With WC, we obtain for the (11-20) surface of KVSe2 (P63/mmc) (5.2 Å film) (remark: doubtful: the cells may differ in a second way, such as a distortion that only some of them made, so their differences needn't come from the stated change) an electron affinity of 3.4 eV.

Calculations on Si incorporated on the Al sublattice in TaAlC2 (P3m1, trigonal) (sublattice concentration 1/9) with OFR2 yield a density of states within about 0.4 eV of the Fermi level of 0.089 states/eV per atom.

With PBEsol+DMFT, we obtain for D03 Fe3Ge a largest lasting moment of a d shell in the paramagnet of 2.352 μB and a largest instantaneous moment of a d shell of 2.608 μB.

Calculations on Mg incorporated on the In sublattice (site 4 of 6) in GaIn6PAs6 (Imm2, orthorhombic) (sublattice concentration 1/12) with HSE06 yield a calculated widest gap near the Fermi level of 0.577 eV and a calculated gap between filled and empty levels of 0.000 eV.

Calculations on Pb2SnTeO4Br2 (Amm2, orthorhombic) with r2SCAN yield a formation energy of -1.3 eV/atom.

With PBEsol+DMFT, we obtain for a neutral native Mg interstitial in Ni2MgAsO6 (R3, rhombohedral) (calculated in a cell of 40 atoms) a largest lasting moment of a d shell in the paramagnet of 1.779 μB and a largest instantaneous moment of a d shell of 1.871 μB.

With r²SCAN+rVV10, we obtain for BiIn2Hg4Sr2Sb (Cm, monoclinic) (remark: doubtful: it includes the strain energy of another functional's geometry) an energy of mixing from SrHg2InBi and SrHg2InSb in the C2/m structure of 0.608 meV/atom.

Calculations on a neutral Rh monovacancy in Al5RhTi (P4/mmm, tetragonal) (calculated in a cell of 28 atoms) with mBEEF yield a density of states within about 0.4 eV of the Fermi level of 0.406 states/eV per atom.